When the nitrogen recoil atom in BN in F-43m, #216 (primary knock-on atom with 4 bonds to boron, 0 K simulation cell of 184 atoms, launched roughly 3° off [110] and 33° from head-on toward a bonded neighbor, launch line passing 0.1 Å from the nitrogen atom 2.5 Å ahead) is calculated with r²SCAN molecular dynamics (remark: not checked against measurements), the stored energy of the relaxed damage for a recoil energy of 29.7 eV is 14.58 eV.